Computed values

According to DFT-HSE06, Ba2ZrPbO6 [Fm-3m] (on the lattice of Ba2ZrTiO6) has a calculated bandgap of 4.61 eV.

According to DFT-PBEsol, AgIn [P-6m2] (+1.5% biaxial strain in the (0001) plane) has a volume per atom of 20.2 Å³/atom.

At the HSE06+D3(BJ) level, In3P2As [P3m1] shows a calculated direct gap E_g,dir of 1.019 eV.

At the PET-OMat-S (machine-learned potential) level, BaZrTe3 [P6_3/mmc] shows a volume per atom of 35.1 Å³/atom.

According to MACE-MPA-0 (machine-learned potential), Cd2HfSnO6 [I4/m] has an E_form of -2.04 eV atom⁻¹.

According to DFT-PBEsol, Ti2HfCN2 [I4mm] (+2.4% biaxial strain in the (001) plane) has a calculated bandgap of 0.00 eV.

According to DFT (LDA), As2Se3 [C2/m] (-1% biaxial strain in the (100) plane) has a calculated bandgap of 0.43 eV. Experimentally, unstrained As2Se3 (amorphous) has an optical gap of 1.76 eV (300 K, liquid quenched).

At the DFT-r2SCAN level, Ga3AsP2O12 [C2] (+1.6% biaxial strain in the (001) plane) shows a longest O bond length in the first coordination shell of 1.840 Å and a strain component in the direction normal to (001) of -0.801 %.

According to DFT-PBE, Ga2AlBAs4 [Pm] (+1.5% uniaxial strain along [100]) has a longest Al bond length in the first coordination shell of 2.479 Å and a strain averaged over the two transverse directions of -0.435 %.

According to DFT-PBE, a free-standing 2D crystal of CdSnO2 has an average nearest-neighbour interatomic distance of 2.180 Å, a height difference Δz between the highest and lowest atoms of 2.439 Å, a unit-cell parameter a of 4.417 Å, a cell length b of 7.639 Å and a mean distance between the cadmium site and the 4 closest atoms of 2.245 Å.

According to DFT-r2SCAN, Ag2Bi [R-3m] (on the lattice of Ag2In) has an electronic density of states near the Fermi level (within about 0.2 eV) of 0.278 states/eV per atom and an average Fermi velocity of 12.52 10⁵ m/s.

According to PBE+D3(BJ), ordered W0.5Mo0.5S2 [Pm] has a unit-cell parameter a of 5.466 Å, a cell length b of 3.155 Å, a cell parameter along the c axis of 6.280 Å, a density ρ of 6.536 g/cm3, an average nearest-neighbour interatomic distance of 2.402 Å and a β (conventional cell) of 106.9 degrees.

At the PET-MAD-S 1.6 (machine-learned potential) level, Tl2CdGeTe4 [I-42m] (-1% uniaxial strain along [001]) (remark: without LO-TO splitting) shows a highest phonon wavenumber at q = 0 (without LO–TO splitting) of 218 cm-1.

At the DFT-PBEsol level, PtPdGeSi [P21/m] (+0.5% biaxial strain in the (100) plane) shows a volume per atom of 15.5 Å³/atom.

At the DFT-PBEsol level, Ge2NPO [Cc] (+2.4% biaxial strain in the (001) plane) shows a CBM effective mass of 0.27 m_e.

According to DFT-PBEsol, cubic Laves phase NaPt2 (at 2.5 GPa) (remark: doubtful) has a unit-cell parameter a of 7.433 Å. Experimentally, NaPt2 (C15 Cu2Mg type, Fd-3m) at ambient pressure has a = 7.48 Å.